r²SCAN + spin-orbit coupling run on double perovskite tricalcium tellurate, p-type carriers finished: 900 K Seebeck coefficient when doped to 1e+18 carriers per cubic centimeter = 854 uV/K, 900 K Seebeck coefficient when doped to 1e+19 carriers per cubic centimeter = 655 uV/K, 900 K Seebeck coefficient when doped to 1e+20 carriers per cubic centimeter = 457 uV/K, 900 K Seebeck coefficient when doped to 1e+21 carriers per cubic centimeter = 258 uV/K
DFT (r2SCAN) run on rock-salt CsF (space group Fm-3m) finished: max. phonon frequency = 238 cm-1, maximum longitudinal phonon frequency at the Gamma point = 238 cm-1, average phonon frequency ⟨ω⟩ = 105 cm-1, Debye temperature from the mean lattice vibrational frequency = 202 K, widest gap in the phonon density of states = 33 cm-1, zero-point energy correction = 19.6 meV atom⁻¹ [lab value: zone-centre LO phonon = 245 cm⁻¹ (rock salt), Debye temperature = 245 K (from measurements near half the Debye temperature)]